Simulation summary

| crystal | space group | case | theory | remark | result |
|---|---|---|---|---|---|
| Zn8Ti3Zr | P3m1, no. 156 | neutral V_Ti defect (next to 4 Ti and 12 Zn), 36-atom cell, from the pure elements | PBEsol | - | E_f 2.2 eV |
| GaPt2La2Ge5 | Amm2, no. 38 | - | PBEsol | - | ΔE_f -0.8 eV per atom |
| Te4O4SeS3 | Cm, no. 8 | - | HSE06+D3 | - | ρ_calc 5.151 g/cm3; ⟨d_NN⟩ 2.099 Å; lattice parameter along the a axis 8.928 Å; unit-cell edge length b 7.144 Å; c 8.372 Å; β (conventional cell) 115.2 degrees |
| AlZn2CaSi | I-4m2, no. 119 | (100) slab, 4.0 Å film | r2SCAN | - | ⟨d_NN⟩ 2.631 Å; vertical distance between the film's topmost and bottommost nuclei 2.472 Å; separation of the closest pair of atoms 2.508 Å |
| Sc2MgSi2 | P4/mbm, no. 127 | - | r2SCAN | - | reflectivity R(λ = 589 nm) 53.30 %; refractive index n (λ = 589 nm) 3.506; 589 nm extinction coefficient 3.119; refractive index n (λ = 193 nm) 1.482; 193 nm extinction coefficient 2.289 |
| L12 PtFe3 | Pm-3m, no. 221 | Mn_Fe defect, 1 in 24 | r2SCAN | doubtful: the cells may differ in a second way, such as a distortion that only some of them made, so their differences needn't come from the stated change | DOS near E_F (about ±0.4 eV) 0.721 states/eV per atom; spin polarization around the Fermi energy -68.04 %; maximum site-projected spin moment 3.816 μ_B |
| Al5Ni2TaTi2 | P4/mbm, no. 127 | (100) slab, 17.2 Å film | HSE06 | doubtful: it includes the strain energy of another functional's geometry | surface formation energy 1.6 J/m2 |
| GaCu2Ni3 | P-3m1, no. 164 | - | PBEsol | - | lattice parameter along the a axis 3.971 Å; c 4.872 Å |